DFT results

- (101) surface of α-cristobalite SiO₂ with a single-silanol density of 4.9 nm⁻², F atom (in a molecule with no bond to the surface; bonded to C; one of 3 alike) of intact adsorbed CF3COOH, surface coverage 0.61 nm⁻²: r2SCAN ΔSCF on r2SCAN+rVV10 geometries (remark: not checked against measurements) F 1s binding energy shift relative to F bonded to C in gas-phase CF₃COOH -0.40 eV, initial-state component of the F 1s binding energy shift with respect to F bound to C in gaseous CF₃COOH 0.22 eV, screening contribution to the F 1s binding energy shift with respect to F bound to C in gaseous CF₃COOH -0.62 eV